Calculated properties

## NbGe2Sb (space group P3m1)
MACE-MPA-0 (machine-learned potential) results
remark: doubtful: it includes the strain energy of another functional's geometry
formation energy: 0.24 eV per atom

## cubic NaWO3
r2SCAN+D3(BJ) results
formation energy: -2.31 eV per atom

## Si2GeO6 (space group C222), -0.8% uniaxial strain along [100]
GGA-PBE results
remark: doubtful
hole mass (harmonic mean over directions): 2.857 m_e

## Fe2IrPd3Ni2 (space group Pmmm)
LDA results
remark: doubtful
net magnetic moment: 1.04 μB per atom

## Cu2Sb (dicopper antimonide) (space group P4/nmm), -1.5% uniaxial strain along [110], other dimensions held
AM05 results
density of states within about 0.2 eV of the Fermi level: 0.278 states/eV per atom
energy relative to the unstrained cell: 1.914 meV/atom
uniaxial stress, positive in tension: -2.396 GPa

## KGdSeTe (space group R3m)
GGA-PBE results
net magnetic moment: 1.75 μB per atom

## B1 magnesium selenide
PBE0@PBE results
calculated smallest direct gap: 4.251 eV
experimental value: MgSe (zinc blende, F-43m): band gap 4.05 eV (300 K)

## Sn3Si7 (space group R3m), -2.4% biaxial strain in the (0001) plane
r2SCAN+rVV10 results
remark: doubtful: the gap is so narrow that the bands may be crossed or inverted
calculated band gap: 0.03 eV

## Al3BN4 (space group P3m1), at 2 GPa
GW (G0W0@PBE) results
calculated smallest direct gap: 6.298 eV

## MgZn3O4 (space group P3m1)
LDA results
remark: doubtful: it includes the strain energy of another functional's geometry
formation energy: -2.01 eV per atom

## PtNi3AuZn3 (space group P-4m2)
PET-OMat-S (machine-learned potential) results
elastic constant C44: 66.44 GPa

## Al2SeS (space group P-6m2)
PBE+D3 results
hole mass (harmonic mean over directions): 0.508 m_e

## FeCoPtNi (space group Pmmm), +1.5% biaxial strain in the (001) plane
GGA-PBE results
volume: 12.7 Å³ per atom

## GaScSi2O7 (space group C2)
HSE06 results
calculated smallest direct gap: 5.853 eV

## GaNbO4 (space group Cmmm), +0.5% biaxial strain in the (001) plane
GGA-PBE results
remark: without LO-TO splitting
highest zone-center phonon frequency: 762 cm⁻¹

## NbWTe4 (space group P-6m2)
rev-vdW-DF2 results
lattice constant a: 3.614 Å
lattice constant c: 13.93 Å
density: 8.300 g/cm³
mean distance to the nearest neighbour: 2.776 Å
shortest distance from W to its first shell of neighbours: 2.754 Å
longest distance from W to its first shell of neighbours: 2.754 Å